Computed values

Q: What does PBEsol on r2SCAN+rVV10 geometries give for perovskite SrHfO3 with 2 Na for Sr and 1 O vacancy in 8 formula units (lowest arrangement found, stress-free, space group Pm, pseudocubic axes a ≤ b ≤ c) (remark: not checked against measurements)?
A: The average hafnium Born charge along a is 5.62 e, the average Born effective charge of Hf along the b axis is 5.66 e, the mean Z*cc(Hf) is 5.18 e, the average oxygen Born charge along a is -2.69 e, the average Born effective charge of O along the b axis is -2.70 e and the mean Z*cc(O) is -2.56 e.